Computed values

HSE06 hybrid DFT gives interstitial In in wurtzite BeO (P63mc) (in the lowest form on its migration path) (remark: a rival form or path lies close; not checked against measurements) a minimum eigenvalue of the elastic dipole tensor P(q = +1), electron chemical potential at the VBM (positive for a defect that expands the host) of 29.8 eV, an intermediate principal component of the defect elastic dipole in charge state +1, Fermi energy at the valence-band maximum, positive for a defect that expands the host of 34.0 eV and a P_max(q = +1, E_F = E_VBM), largest eigenvalue of the elastic dipole tensor (positive = expansion) of 48.4 eV.
PBE0-D3(BJ)/SMD//B3LYP-D4 predicts that HF2⁻-induced rupture of the Si–Si bond in the model silicon cluster Si(OH)3-Si(OH)3 in water (3 added explicit waters, c(etchant) = 1 mol/L, along the associative path) (remark: this method missed its lab check; the change with temperature is unreliable) has a log10(k_Eyring/s⁻¹) per bond at 80 °C with 1 mol/L etchant of 0.1.
PBEsol on r2SCAN geometries gives Os diffusion via vacancies in molybdenum silicide (MoSi2) (I4/mmm, No. 139) (substitutional on the Mo site, paired with V_Mo) (remark: not checked against measurements; an upper bound; activation energies built on it missed their lab check) a migration barrier within the (001) plane of 6.29 eV, an upper bound on the 3D migration barrier of 8.51 eV and a highest saddle-point energy for solute jumps, relative to the most stable solute–vacancy pair of 5.63 eV.
optB88-vdW//rev-vdW-DF2 predicts that the surface reaction AlCl3(a) → AlCl2(a) + Cl(a) on the Al termination of RuAl(100) in the presence of 14.9 preadsorbed Al atoms per nm² (1.07 nm² of surface per periodic cell) (remark: the same calculation in rev-vdW-DF2 missed its lab check on clean surfaces' barriers; the layer is metastable; the clean surface's value is doubtful) has a transition-state destabilization relative to the clean surface, both energies referenced to the gas (positive = less stable) of 0.75 eV.
HSE06 hybrid DFT gives a C substitutional on O paired with a Lu substitutional on Hf (CO–LuHf) in m-HfO2 (charge 0, spin 1/2, on the O site with 3 Hf at a mean 2.08 Å, about C1 symmetry, nucleus: O with 3 Hf at 2.05 to 2.09 Å, 2.76 Å from the atom with the most spin) a l = 1 component of the spin population in the atom's PAW sphere of 0.021 electrons.
r2SCAN+rVV10 on rescaled rev-vdW-DF2 geometries gives subsurface interstitial O under the Al-terminated NiAl(100) surface (1.5 O atoms/nm², most stable site 2.15 to 4.3 Å deep) (remark: the same calculation in rev-vdW-DF2 missed its lab check on pure metals) an energy relative to adsorbed O of 3.43 eV.
PBEsol on r2SCAN geometries gives Mg migration by the vacancy mechanism in RhAl (Pm-3m) (on Rh's site, paired with a vacancy of Rh, rich limits set by the pure elements or spontaneous vacancies, ignoring other compounds) (remark: the same calculation in r2SCAN missed its lab check; an upper bound; diffusion in real samples may be far faster) an activation energy of diffusion with equilibrium vacancies, Rh-rich of 5.42 eV and an activation energy of diffusion with equilibrium vacancies, Al-rich of 3.48 eV.
r2SCAN+rVV10 gives the reaction GeCl4(g) → GeCl3* + Cl* (dissociative adsorption; GeCl3 goes to the Ge rest atom and Cl to the Ge adatom) at an adatom and the nearest rest atom (bare Ge and bare Ge) on 2×2 adatom structure of clean Ge(111) (cell cross-section 1.66 nm² parallel to the surface) (remark: the saddle may be that of another motion) a zero-point vibrational energy (ZPVE) correction to the barrier height, measured from the adsorbed state of 0.00 eV and a zero-point vibrational energy (ZPVE) correction to the TS energy, relative to the separated reactants of 0.00 eV.
ωB97M-V/C-PCM//B3LYP-D4 gives the aqueous cleavage of the Si-N bond of Si(NHSiH3)(NH2)2-NH2 (a cluster model of silicon nitride) by H3PO4 (3 further explicit waters, etchant at 1 mol/L, associative path) (remark: this method missed its lab check; ωB97M-V's Si-N barriers are far below those from measured etch rates) a largest free energy barrier at 25 °C measured from the reactants or any preceding on- or off-pathway minimum of 46.5 kJ/mol.
PBEsol ΔSCF on r2SCAN+rVV10 geometries gives a Si atom (in Cl5Si2; bonded to 2 Cl and Si, and to Si of the surface) of the adsorbed product of the step Si-H* + Si2Cl6 → Si-Si(SiCl3)Cl2* + HCl (SiCl3 = trichlorosilyl) on Si0.5Ge0.5(100)-(2×1) slab whose dimer atoms each carry one H (coverage = 0.82/nm2) (remark: its lab check passed, but had no case like this; one random arrangement of the alloy; the product may have lower forms) an E_B(Si 2p3/2) (adsorbate-free surface E_vac = 0, calibrated to one experimental line) of 106.16 eV and a Si 2p3/2 binding energy shift relative to the substrate peak of 2.08 eV.
optB88-vdW//rev-vdW-DF2 predicts that RhCl3* + Zn* → RhCl2* + ZnCl* on Rh(111) (15.9 Zn/nm² precoverage) (1.01 nm² of surface per periodic cell) (remark: the same calculation in rev-vdW-DF2 missed its lab check on clean surfaces' barriers; only an estimate, as no saddle converged; a reactant or product has no intact minimum; it binds differently on the clean surface) has a transition-state destabilization relative to the clean surface, both energies referenced to the gas (positive = less stable) of 4.23 eV.
LAK on r2SCAN geometries predicts that an O atom (bonded to 3 Ga; 2.53 Å from the defect) at an O vacancy holding one H (charge -1; as H on metal; the missing O was bonded to 3 Ga; nearest metals Ga at 1.6 Å, Ga at 1.9 Å, Ga at 2.1 Å, Ga at 3.2 Å and Ga at 3.4 Å) in amorphous Ga2O3 (remark: such values missed their lab check; a learned potential made the glass; metals trap two of the electrons) has a NQCC C_Q for ¹⁷O of 6.36 MHz.
LAK with a full core hole on r2SCAN geometries predicts that an O atom (of a hydroxyl; neighbours Ga at 1.90 Å (which has 4 O), Ga at 1.94 Å (4 O); H at 0.979 Å; 0.98 Å from the defect) at interstitial H (charge +1; as a hydroxyl; nearest metals Ga at 2.4 Å, Ga at 2.4 Å, Ga at 3.0 Å, Ga at 3.1 Å and In at 3.4 Å) in amorphous oxide of In and Ga in the atomic ratio 1:2 (1 eV line broadening, absolute energy scale set by the measured peak of ZnO) (remark: not checked against measurements; a learned potential made the glass) has an absolute height of the 1st of 2 peaks in the oxygen K-edge absorption spectrum of 1.85 Mb and an O K-edge XANES peak height (absolute cross section, 2nd of 2 peaks) of 0.46 Mb.
r2SCAN meta-GGA predicts that a Zn atom (neighbours O at 1.93, 1.95 and 1.99 Å; H at 1.65 Å; nearest metal Zn at 2.73 Å; 1.65 Å from the defect) at an O vacancy holding one H (charge -1; as H on metal; the missing O was bonded to 2 In and 2 Zn; nearest metals In at 2.0 Å, Zn at 2.0 Å, In at 2.1 Å, Zn at 2.3 Å and Ga at 3.4 Å) in a-InGaZnO (In:Ga:Zn = 2:1:2) (remark: such values missed their lab check; a learned potential made the glass; it may ionize in a larger cell; metals trap two of the electrons, and in HSE06 such forms are almost never as stable as charge +1) has a ⁶⁷Zn quadrupole coupling constant (C_Q) of 13.9 MHz and an asymmetry parameter η of the electric field gradient tensor of 0.72.
ωB97M-V/SMD//B3LYP-D4 predicts that the intermediate in the aqueous cleavage of the Si-B bond of SiH2(OH)-BH3⁻ (a cluster model of boron-doped silicon) by water (helped by H3PO4) (3 further explicit waters, etchant at 1 mol/L, direct path with no adduct; at this point: with the bond whole) has a Wiberg bond index of the Si–B bond to the leaving group of 0.37, an intrinsic atomic orbital (IAO) charge on the Si center of 1.25 e and a partial charge on the leaving boron from intrinsic atomic orbital analysis of -0.34 e.
DFT (PBEsol) predicts that Mo5Si3 (I4/mcm) (W5Si3-type structure, in tension along [100], other stresses relaxed) (remark: not checked against measurements) has an ε_eng at peak tensile stress of 17.5 %.